Computed values

When gaseous Mg(SiH3)2⁺ (doublet, cation of: bis(silyl)magnesium) is calculated with ωB97X-D3(BJ), the center-to-ligand Mg-Si separation is 2.677 angstrom and the angle subtended at Mg by two Si atoms is 180 °.